AuScSn2O6 in Pmm2, at 5 GPa by PBEsol → volume 13 A^3/atom
RuIrO4 in P21/c, -4.5% equibiaxial strain in (001) by MACE-MPA-0 (machine-learned potential) → volume 10 A^3/atom